Calculated properties

crystal	case	method	μ [D]
gaseous ZnMe(NHtBu)	name: (tert-butylamido)(methyl)zinc	ωB97M-V without VV10//ωB97X-D3(BJ)	0.13